Na2Be2Ni7ScAl12O36 (space group P1, triclinic) | r²SCAN | E_form -2.42 eV/atom
SmMoRuSi2 (space group I-4m2) | GGA-PBEsol | E_form -0.60 eV/atom
CaBe(CO3)2 (space group C2/c, monoclinic) | r²SCAN | E_form -2.23 eV/atom
CrMoF6 (space group R-3) | r2SCAN+U | E_form -2.92 eV/atom
CdInTiF6 (space group P1, triclinic) | r2SCAN+U | E_form -2.83 eV/atom
GeBPO5 (space group P21/c, monoclinic), spin-restricted | r2SCAN+rVV10 | E_form -2.19 eV/atom
AlZrMoS5 (space group R3m, rhombohedral) | r2SCAN+rVV10 | E_form -1.33 eV/atom
LiNiCr4S8 (space group F-43m) | r²SCAN | E_form -1.00 eV/atom
Ti4CrMnInAl (space group Pmm2, orthorhombic) | r²SCAN | E_form -0.27 eV/atom
Ag5Fe3F14 (space group R-3m, rhombohedral) | r²SCAN | E_form -1.96 eV/atom
Ba2MgIrO6 (space group R-3m, rhombohedral) | r²SCAN | E_form -2.28 eV/atom
AlHfVO6 (space group Pna21, orthorhombic), spin-restricted | r²SCAN | E_form -3.13 eV/atom
WOsIr (space group I41/amd, tetragonal) | GGA-PBEsol | E_form -0.15 eV/atom
InSbO4 (space group P2/c), no spin | r²SCAN | E_form -1.71 eV/atom
YMg3AsP2 (space group C2/m, monoclinic) | r2SCAN+rVV10 | E_form -1.06 eV/atom
Ag22Cd14Zn8S9 (space group Amm2, orthorhombic) | r2SCAN+rVV10 | E_form -0.32 eV/atom